Calculated properties

According to r²SCAN, ZnIBr in C2/m, #12 (window: 120 400) has a frequency of the most intense Raman mode in the 120–400 cm⁻¹ range of 157 cm⁻¹, a differential Raman cross-section per unit volume of the most intense peak between 120 and 400 cm⁻¹ of 355.4 10⁻⁹ per cm and steradian, a combined scattering efficiency of all Raman peaks from 120 to 400 cm⁻¹ (longitudinal optical phonons omitted) of 380.2 10⁻⁹ per cm and steradian, an area fraction of the most intense Raman band in the 120–400 cm⁻¹ range among all bands above 50 cm⁻¹ (excluding longitudinal modes) of 34 % and a maximum zone-center phonon frequency without the nonanalytic correction of 237 cm⁻¹. At the linear response in PBEsol level, KBaCu2P2 in P-3m1, #164 shows an EPC constant λ of 0.22. At the r²SCAN level, half-Heusler NbIrGe in F-43m shows a net magnetization of 0.00 μB per atom. According to HSE, SbOF3 in P42/mnm, #136 has a calculated Eg of 4.17 eV.